Simulation summary

According to a collision-limit estimate on r²SCAN-D4//PBE0-D3(BJ), the gas-phase reaction Si(vinyl)(OMe)3 → Si(OMe)3 + vinyl (remark: not checked against measurements) has a maximum possible log10 k∞ at 200 °C, k∞ in s⁻¹ of -24.9, a maximum possible log10 k∞ at 300 °C, k∞ in s⁻¹ of -17.2 and a maximum possible log10 k∞ at 400 °C, k∞ in s⁻¹ of -11.8.

At the a collision-limit estimate on ωB97M-V//PBE0-D3(BJ) level, the gas-phase reaction GaCl2(NEtMe) → GaCl(NEtMe) + Cl (remark: not checked against measurements) shows a maximum possible log10 k∞ at 200 °C, k∞ in s⁻¹ of -29.9, a maximum possible log10 k∞ at 300 °C, k∞ in s⁻¹ of -21.7 and a maximum possible log10 k∞ at 400 °C, k∞ in s⁻¹ of -16.0.

According to a collision-limit estimate on ωB97M-V//PBE0-D3(BJ), the gas-phase reaction MoCp2H2 → MoCpH2 + Cp (remark: not checked against measurements; unsure, as CCSD(T) disagrees; a ground state's spin is unsure) has a maximum possible log10 k∞ at 200 °C, k∞ in s⁻¹ of -30.2, a maximum possible log10 k∞ at 300 °C, k∞ in s⁻¹ of -20.9 and a maximum possible log10 k∞ at 400 °C, k∞ in s⁻¹ of -14.3.

At the a collision-limit estimate on ωB97M(2)//PBE0-D3(BJ) level, the gas-phase reaction [La(NCO)3]2 → 2 La(NCO)3 (remark: not checked against measurements; the dimer is a loose pair) shows a maximum possible log10 k∞ at 200 °C, k∞ in s⁻¹ of -11.5, a maximum possible log10 k∞ at 300 °C, k∞ in s⁻¹ of -6.0 and a maximum possible log10 k∞ at 400 °C, k∞ in s⁻¹ of -2.1.